DFT results

As measured, BN (F-43m) has a band gap of 6.4 eV (cubic). Within PBE0@PBE, c-BN is found to have a calculated energy band gap of 6.5 eV.
SnCSi$_4$ [Cm] was studied in DFT-PBE, where its calculated energy band gap equals 0.0 eV.
inverse perovskite Ba$_3$PbO [Pm$\bar{3}$m] was studied in MS2, where its calculated energy band gap equals 0.0 eV.
an ordered Ba$_{0.5}$Ca$_{0.5}$Si$_2$(110) slab [C222$_1$] (thickness t = 19.5 Å) was studied in DFT-PBE, where its calculated energy band gap equals 0.0 eV.
NaSnN [P6$_3$mc] was studied in HSE06@PBE, where its calculated energy band gap equals 1.7 eV.
a Cd$_2$Hg$_3$Se$_2$Te$_3$(100) slab [Imm2] (thickness t = 6.8 Å) was studied in DFT-PBE, where its calculated energy band gap equals 1.0 eV.
Within DFT-PBEsol, an AlBN$_2$(11$\bar{2}$0) slab [P3m1] (thickness t = 7.1 Å) is found to have a calculated energy band gap of 2.4 eV.
Ti$_6$BGaSi [P$\bar{6}$] was studied in DFT-r2SCAN, where its calculated energy band gap equals 0.0 eV.